{"formula": "monoclinic FePO4", "sg": "P2_1/c", "case": "at a temperature of 300 K", "xc": "r²SCAN+U", "κ_lat [W m⁻¹ K⁻¹]": 2.4, "lattice thermal conductivity without isotope scattering [W m⁻¹ K⁻¹]": 2.4, "phonon thermal conductivity for a grain size of 100 nm [W m⁻¹ K⁻¹]": 1.8, "thermal diffusivity due to phonons [mm²/s]": 1.2, "C_V/V [MJ/(m³ K)]": 1.97, "anharmonic phonon line width in % of frequency (heat-capacity-weighted average)": 3.7}